First-principles data

Task: estimate the DFT (PBEsol) result for Nb$_{3}$WSe$_{6}$ in No. 146 (remark: doubtful: it relaxed to a cell whose proportions differ from the given one's by over 8%).
Answer: average DOS within approximately ±0.2 eV of the Fermi level 0.657 states/eV per atom

Q: What does r2SCAN meta-GGA give for Ta$_{5}$Au in No. 12?
A: The average DOS within approximately ±0.2 eV of the Fermi level is 0.753 states/eV per atom.